{"formula": "baddeleyite-type TiO₂", "case": "(001) slab, slab thickness = 7.4 Å", "xc": "r²SCAN", "remark": "doubtful: it includes the strain energy of another functional's geometry", "surface energy per unit area [J/m2]": 0.92, "expt.": "TiO2 (rutile, P42/mnm): mean surface energy 2.2 J/m² (surface enthalpy)"}
{"formula": "γ-P₃N₅", "case": "(100) slab, slab thickness = 5.2 Å", "xc": "LAK", "remark": "doubtful: it includes the strain energy of another functional's geometry", "surface energy per unit area [J/m2]": 1.94}
{"formula": "ordered Sn₀.₅Ge₀.₅S₀.₅Te₀.₅", "sg": "R3m", "case": "(112̄0) slab, slab thickness = 8.2 Å", "xc": "PET-OMAD-S (machine-learned potential)", "surface energy per unit area [J/m2]": 0.27}
{"formula": "chalcopyrite CuInSe2", "sg": "I-42d", "case": "(110) surface, 6.2 Å film", "xc": "r²SCAN", "remark": "doubtful: it includes the strain energy of another functional's geometry", "surface energy per unit area [J/m2]": 0.40}
{"formula": "LiGaS₂", "sg": "I4̄2d", "case": "(110) slab, slab thickness = 4.0 Å", "xc": "GGA-PBE", "surface energy per unit area [J/m2]": 0.30}
{"formula": "Ta2O5", "sg": "Cmmm", "case": "(010) surface, 13.0 Å film", "xc": "GGA-PBEsol", "surface energy per unit area [J/m2]": 0.75}
{"formula": "ordered Cd₀.₅Hg₀.₅Se", "sg": "P3m1", "case": "(112̄0) slab, slab thickness = 6.5 Å", "xc": "GGA-PBEsol", "surface energy per unit area [J/m2]": 0.26}
{"formula": "TiNbC₂", "sg": "R3̄m", "case": "(112̄0) slab, slab thickness = 7.7 Å", "xc": "MACE-MPA-0 (machine-learned potential)", "surface energy per unit area [J/m2]": 2.96}